BaSI (Immm); GLLB-SC; harmonic average of the effective mass of holes over crystal directions 3.796 m0
NaK₃Br₄ (#65); MS1; harmonic average of the effective mass of holes over crystal directions 1.478 m0
RbCdAsF₆ (#149); r²SCAN (remark: doubtful); harmonic average of the effective mass of holes over crystal directions 6.359 m0
Cd₂Zn₄S₃Se₃ (#156); PBEsol; harmonic average of the effective mass of holes over crystal directions 0.319 m0; G_VRH 24.30 GPa; VRH Young's modulus 64.66 GPa; C11 94.46 GPa; C12 47.48 GPa
SrLiBi (P63/mmc); SCAN; harmonic average of the effective mass of holes over crystal directions 0.128 m0
Rb₃OI (#221); PBEsol; harmonic average of the effective mass of holes over crystal directions 0.945 m0; G_VRH 11.73 GPa; VRH Young's modulus 29.01 GPa; C11 38.93 GPa; C12 8.08 GPa
Al₇As₅Sb₂ (#119); PBEsol; harmonic average of the effective mass of holes over crystal directions 0.232 m0; G_VRH 35.71 GPa; VRH Young's modulus 90.75 GPa; C11 121.2 GPa; C12 27.63 GPa
CdBe3Te4 (Pmm2); PBEsol (remark: doubtful); harmonic average of the effective mass of holes over crystal directions 0.328 m0
ScGa₅N₆ (#156); TPSS; harmonic average of the effective mass of holes over crystal directions 0.530 m0
Sr₂SCl₂ (#164); r2SCAN+D3(BJ) (remark: doubtful: it relaxed to a cell whose proportions differ from the given one's by over 8%); harmonic average of the effective mass of holes over crystal directions 1.307 m0
KNa₂SbO₄ (#121); HSE06 (remark: doubtful); harmonic average of the effective mass of holes over crystal directions 5.529 m0
Li6Cl2IBr3 (P1); PBEsol (remark: doubtful); harmonic average of the effective mass of holes over crystal directions 1.386 m0
NaAgSe (#67); r²SCAN (remark: doubtful: it relaxed to a cell whose proportions differ from the given one's by over 8%); harmonic average of the effective mass of holes over crystal directions 1.101 m0; G_VRH 5.79 GPa; VRH Young's modulus 16.19 GPa; Hill-averaged Poisson ratio 0.398; aggregate compressional wave velocity VP 2.826 km/s
Mg₂Al₂S₃Te₂ (#164); rev-vdW-DF2; harmonic average of the effective mass of holes over crystal directions 0.344 m0; G_VRH 21.12 GPa; VRH Young's modulus 52.95 GPa; C11 87.36 GPa; C12 29.14 GPa
YGaN2 (R3m); MS1; harmonic average of the effective mass of holes over crystal directions 0.477 m0
Sr₂FeH₆ (#225); LDA (remark: doubtful); harmonic average of the effective mass of holes over crystal directions 7.185 m0